Q: What does LAK on r²SCAN geometries give for a hydroxyl's H at interstitial H (charge +1) in gallium zinc oxide (amorphous, 1 Ga per 5 Zn) (remark: such values missed their lab check, which had only other elements; a learned potential made the glass; some sites include a lasting rearrangement of the glass)?
A: The ²H C_Q magnitude (mean of 28 sites) is 0.240 MHz, the minimum magnitude of the ²H quadrupolar coupling constant C_Q over 28 sites is 0.162 MHz, the unsigned quadrupolar coupling C_Q of the ²H nucleus, greatest value among 28 sites is 0.299 MHz, the 1σ width of the distribution of ²H quadrupolar coupling (C_Q) magnitudes over 28 sites is 0.047 MHz, the absolute ²H quadrupole coupling constant C_Q, averaged over the 5 sites where the attached O is coordinated by 1 Ga and 2 Zn is 0.237 MHz and the mean ²H abs(C_Q), 19 sites whose O is bonded to 3 Zn is 0.244 MHz.

Task: estimate the LAK on r²SCAN geometries result for a hydroxyl's H at an O vacancy holding two H (charge +2) in amorphous In-Ga-Zn oxide (In:Ga:Zn = 2:3:1) (remark: such values missed their lab check, which had only other elements; a learned potential made the glass; some sites include a lasting rearrangement of the glass).
Answer: ²H C_Q magnitude (mean of 8 sites) 0.263 MHz, minimum magnitude of the ²H quadrupolar coupling constant C_Q over 8 sites 0.214 MHz, unsigned quadrupolar coupling C_Q of the ²H nucleus, greatest value among 8 sites 0.290 MHz and 1σ width of the distribution of ²H quadrupolar coupling (C_Q) magnitudes over 8 sites 0.027 MHz